Calculated properties

Crystal & System & Theory & Remark & Energy relative to AbA BaaB stacking [meV per unit cell] & Interlayer spacing between the facing atomic planes [Å] & Electrostatic potential step (vacuum above minus below) [mV] \\
\hline
bilayer of GaSe-type Ga2SSe (Se-Ga-Ga-S from the bottom) on H-MoTe2 midway between AbA BaaB and AbA CbbC stacking & registry given bottom first, anions in caps, strained to a shared lattice constant a & r2SCAN+rVV10 & not checked against measurements & 20.52 & 3.585 & -167.8 \\